Calculated properties

an optimally tuned hybrid gives Si(OH)F3 (C2221) a theoretical energy gap of 11.82 eV.